Computed values

Within MACE-MPA-0 (machine-learned potential), MgAl2TiO6 (R3) (-3.6% [0001] uniaxial strain, lateral dimensions fixed) is found to have a lowest optical phonon frequency at Γ (imaginary shown as negative) of 243.4 cm^-1.
PdCuAl2 (P4/mmm) was studied in r²SCAN, where its lowest optical phonon frequency at Γ (imaginary shown as negative) equals 88.23 cm^-1.